amorphous In-Ga-Zn oxide (In:Ga:Zn = 5:1:6), O atom (bonded to 1 In, 1 Ga and 1 Zn; 3.28 Å from the defect) at an O vacancy (charge 0; the missing O was bonded to 2 In and 2 Zn; nearest metals In at 1.6 Å, Zn at 1.8 Å, Zn at 2.1 Å, In at 2.3 Å and Ga at 3.7 Å) by r2SCAN meta-GGA (remark: not checked against measurements; a learned potential made the glass; with the core hole its sign may differ) -> initial-state O 1s binding-energy shift (relative to its element's mean in the defect-free film) -0.35 eV, initial-state O 1s binding-energy shift (relative to the same atom without the defect) 0.21 eV
amorphous In-Ga-Zn oxide (In:Ga:Zn = 1:1:2), O atom (bonded to 1 In, 1 Ga and 1 Zn; to 1 In, 1 Ga and 2 Zn without the defect; 2.82 Å from the defect) at an O vacancy (charge +2; the missing O was bonded to 2 In and 2 Zn; nearest metals Zn at 1.7 Å, In at 2.6 Å, Ga at 3.0 Å, Zn at 3.1 Å and Zn at 3.2 Å) by r2SCAN meta-GGA (remark: not checked against measurements; a learned potential made the glass; includes a lasting rearrangement of the glass; without the cell's charged background, about 0.2 eV higher per unit of positive charge; with the core hole its sign may differ) -> initial-state O 1s binding-energy shift (relative to its element's mean in the defect-free film) -0.23 eV, initial-state O 1s binding-energy shift (relative to the same atom without the defect) -0.05 eV